First-principles data

amorphous-phase Ta4N5, spin-unpolarized; r2SCAN meta-GGA (remark: not checked against measurements; a learned potential made the glass); volumetric mass density: 12.26 g/cm3; density of states at the Fermi level: 0.22 states/(eV atom)
wurtzite-type Al0.67Sc0.33N with lanthanum substituted on 8.33% of the cation sites, (0001) film, in-plane biaxial strain 0%, a single quasi-random Al28Sc16La4N48 configuration; r2SCAN+rVV10; crystal density: 3.821 g/cm3; effective IR-active phonon frequency for E ⊥ c: 539 cm^-1; effective polar phonon frequency (∥ c): 439 cm^-1
wurtzite GaN alloyed with Mg and Zr at 8.33% and 8.33% of the cation sites, respectively, stress-free, Ga40Mg4Zr4N48 SQS supercell, one configuration; r2SCAN+rVV10; crystal density: 5.779 g/cm3; effective IR-active phonon frequency for E ⊥ c: 541 cm^-1; effective polar phonon frequency (∥ c): 480 cm^-1
wurtzite-type Ga0.75Sc0.25N with yttrium substituted on 2.08% of the cation sites, stress-free, Ga35Sc12YN48 SQS supercell, one configuration; r2SCAN+rVV10; crystal density: 5.341 g/cm3; effective IR-active phonon frequency for E ⊥ c: 538 cm^-1; effective polar phonon frequency (∥ c): 472 cm^-1
amorphous-phase TiB2, spin-unpolarized; PBEsol on rescaled r2SCAN cells (remark: not checked against measurements; a learned potential made the glass); volumetric mass density: 4.24 g/cm3
monoclinic (P21/c) HfO2 with Mg on 3.12% of the cation sites and compensating vacancies on 1.56% of the O sites, clamped to the polar phase's (001) plane at -1% biaxial strain, in its own lowest orientation, one quasi-random Hf31MgO63 cell; r2SCAN+rVV10; crystal density: 10.145 g/cm3; effective IR-active phonon frequency: 356 cm^-1
Al2Sc [#227], randomly distributed Al_Sc substitutional defects, concentration 18% on the scandium sublattice, 5.9 per 100 sites overall; DFT (PBEsol); crystal density: 3.00 g/cm3; volume dilatation referred to a perfect lattice of as many sites (uncertain by no less than 0.5 percentage points): -1.0 %
RuAl [Pm-3m], randomly placed interstitial O atoms, 6.1 per 100 lattice sites; DFT (PBEsol); crystal density: 7.88 g/cm3; volume dilatation referred to a perfect lattice of as many sites (uncertain by no less than 0.5 percentage points): 3.8 %
Hf0.5Zr0.5O2 in the tetragonal P42/nmc structure with Gd replacing 6.25% of the cations, charge-balanced by vacancies on 1.56% of the O sites, lattice-matched to the polar phase's (111) plane under -1% biaxial strain, own minimum-energy orientation, cation disorder from a single Hf15Zr15Gd2O63 SQS; r2SCAN+rVV10 (remark: the tetragonal cell is distorted, and is tetragonal only on average); crystal density: 8.298 g/cm3; effective IR-active phonon frequency: 204 cm^-1
wurtzite Al0.75Sc0.25N with La on 8.33% of the cation sites, (0001) film at +3% biaxial strain, one quasi-random Al32Sc12La4N48 cell; r2SCAN+rVV10; crystal density: 3.712 g/cm3; effective IR-active phonon frequency for E ⊥ c: 522 cm^-1; effective polar phonon frequency (∥ c): 403 cm^-1
Hf0.5Zr0.5O2 in the tetragonal P42/nmc structure with Y replacing 12.5% of the cations, charge-balanced by vacancies on 3.12% of the O sites, lattice-matched to the polar phase's (111) plane under +2% biaxial strain, own minimum-energy orientation, cation disorder from a single Hf14Zr14Y4O62 SQS; r2SCAN+rVV10 (remark: the tetragonal cell is distorted, and is tetragonal only on average); crystal density: 7.738 g/cm3; effective IR-active phonon frequency: 254 cm^-1
polar orthorhombic (Pca21) HfO2 with La on 6.25% of the cation sites and Nb on 6.25% of the cation sites, (001) film, in-plane biaxial strain +2%, a single quasi-random Hf28La2Nb2O64 configuration; r2SCAN+rVV10; crystal density: 9.685 g/cm3; effective IR-active phonon frequency: 268 cm^-1
dinickel silicide [#62], randomly distributed Ni_Si substitutional defects, concentration 19% on the silicon sublattice, 6.2 per 100 sites overall; DFT (PBEsol); crystal density: 7.95 g/cm3; volume dilatation referred to a perfect lattice of as many sites (uncertain by no less than 0.5 percentage points): -0.6 %
monoclinic (P21/c) HfO2 with Al on 3.12% of the cation sites and Ta on 3.12% of the cation sites, stress-free, one quasi-random Hf30AlTaO64 cell; r2SCAN+rVV10; crystal density: 10.047 g/cm3; effective IR-active phonon frequency: 344 cm^-1
solid Ti(C5H5)(C3H3N2)Cl2 (C3H3N2 has SMILES c1cn[n-]c1), molecular crystal, space group Pbca, 8 formula units per primitive cell; rev-vdW-DF2; calculated density: 1.689 g/cm3; minimum cell length: 7.112 Å; intermediate lattice parameter: 11.912 Å; maximum lattice parameter, max(a, b, c): 23.301 Å
wurtzite Al0.67Sc0.33N with Ga on 16.7% of the cation sites, (0001) film at +3% biaxial strain, one quasi-random Al24Sc16Ga8N48 cell; r2SCAN+rVV10; crystal density: 3.775 g/cm3; effective IR-active phonon frequency for E ⊥ c: 562 cm^-1; effective polar phonon frequency (∥ c): 422 cm^-1
solid Y(C5Me5)2(C6H8N) (C6H8N has SMILES Cc1ccc(C)[n-]1), 4 formula units per primitive cell of the P21/c molecular crystal; rev-vdW-DF2; calculated density: 1.334 g/cm3; unique-axis cell parameter: 15.190 Å
solid Ti2(C10H15N)2(NMe2)4 (C10H15N has SMILES [N-2]C12CC3CC(CC(C3)C1)C2), molecular crystal, space group P21/c, 2 formula units per primitive cell; rev-vdW-DF2; calculated density: 1.259 g/cm3; unique-axis cell parameter: 18.299 Å
wurtzite-type Ga0.75Sc0.25N with gadolinium substituted on 8.33% of the cation sites, stress-free, Ga32Sc12Gd4N48 SQS supercell, one configuration; r2SCAN+rVV10; crystal density: 5.630 g/cm3; effective IR-active phonon frequency for E ⊥ c: 521 cm^-1; effective polar phonon frequency (∥ c): 440 cm^-1
ZrO2 in the polar orthorhombic Pca2_1 structure with Ca replacing 3.12% of the cations and O vacancies on 1.56% (compensating) and 1.56% (uncompensated) of the O sites, stress-free, Zr31CaO62 SQS supercell, one configuration; r2SCAN+rVV10; crystal density: 5.895 g/cm3; effective IR-active phonon frequency: 301 cm^-1
wurtzite Al0.67Sc0.33N alloyed with Be at 8.33% of the metal sites and O at 8.33% of the non-metal sites, stress-free, Al28Sc16Be4N44O4 SQS supercell, one configuration; r2SCAN+rVV10; crystal density: 3.339 g/cm3; effective IR-active phonon frequency for E ⊥ c: 602 cm^-1; effective polar phonon frequency (∥ c): 452 cm^-1
Ti-substituted HfO2 (monoclinic, P21/c) with a Ti cation fraction of 6.25%, lattice-matched to the polar phase's (001) plane under 0% biaxial strain, own minimum-energy orientation, cation disorder from a single Hf30Ti2O64 SQS; r2SCAN+rVV10; crystal density: 9.962 g/cm3; effective IR-active phonon frequency: 341 cm^-1
solid Hf(C14H24N)(C7H7) (C14H24N has SMILES Cc1c(C(C)(C)C)[n-]c(C(C)(C)C)c1C, C7H7 has SMILES C1=CC=C[CH-]C=C1), molecular crystal, space group P212121, 4 formula units per primitive cell, hypothetical packing copied from the Zr analogue; rev-vdW-DF2; calculated density: 1.698 g/cm3; minimum cell length: 9.516 Å; intermediate lattice parameter: 13.825 Å; maximum lattice parameter, max(a, b, c): 14.148 Å
solid Cu(C13H25N2)(C8H18Si2) (C13H25N2 has SMILES CC(=CC(C)=NCC(C)C)[N-]CC(C)C, C8H18Si2 has SMILES C[Si](C)(C)C#C[Si](C)(C)C), molecular crystal, space group P-1, 2 formula units per primitive cell; rev-vdW-DF2; calculated density: 1.161 g/cm3; Γ-point frequency of the lowest optical branch: 22 cm^-1
polar orthorhombic (Pca21) Hf0.5Zr0.5O2 with In on 12.5% of the cation sites and Ta on 12.5% of the cation sites, stress-free, Hf12Zr12In4Ta4O64 SQS supercell, one configuration; r2SCAN+rVV10; crystal density: 8.461 g/cm3; effective IR-active phonon frequency: 303 cm^-1
polar Pca2₁ HfO2 containing Y on 6.25% of cation sites together with compensating O-site vacancies on 1.56% of O sites, (001) film, in-plane biaxial strain +1%, a single quasi-random Hf30Y2O63 configuration; r2SCAN+rVV10; crystal density: 9.996 g/cm3; effective IR-active phonon frequency: 294 cm^-1
ruthenium monosilicide [#221], randomly distributed O interstitials, N_defects/N_sites = 6.1/100; DFT (PBEsol); crystal density: 8.34 g/cm3; volume dilatation referred to a perfect lattice of as many sites (uncertain by no less than 0.5 percentage points): 5.5 %
wurtzite-type AlN with yttrium substituted on 16.7% of the cation sites, (0001) film, in-plane biaxial strain -1%, a single quasi-random Al40Y8N48 configuration; r2SCAN+rVV10; crystal density: 3.776 g/cm3; effective IR-active phonon frequency for E ⊥ c: 610 cm^-1; effective polar phonon frequency (∥ c): 533 cm^-1
cobalt disilicide [#225], randomly distributed P_Si substitutional defects, concentration 4% on the silicon sublattice, 2.9 per 100 sites overall; DFT (PBEsol); crystal density: 5.12 g/cm3; volume dilatation referred to a perfect lattice of as many sites (uncertain by no less than 0.5 percentage points): -0.4 %
TaN [P-6m2], randomly placed Al atoms on Ta sites, 2.9 per 100 lattice sites, or 6% of the Ta sites; DFT (PBEsol); crystal density: 14.6 g/cm3; volume dilatation referred to a perfect lattice of as many sites (uncertain by no less than 0.5 percentage points): -0.6 %
polar Pca2₁ HfO2 containing Mn on 3.12% of cation sites together with compensating O-site vacancies on 1.56% of O sites, stress-free, Hf31MnO63 SQS supercell, one configuration; r2SCAN+rVV10; crystal density: 10.331 g/cm3; effective IR-active phonon frequency: 309 cm^-1
solid Ga2(C4H10N2O2)(Me)4 (C4H10N2O2 has SMILES CN([O-])CCN(C)[O-]), molecular crystal, space group Pbcn, 4 formula units per primitive cell; rev-vdW-DF2; calculated density: 1.594 g/cm3; minimum cell length: 7.496 Å; intermediate lattice parameter: 10.905 Å; maximum lattice parameter, max(a, b, c): 16.191 Å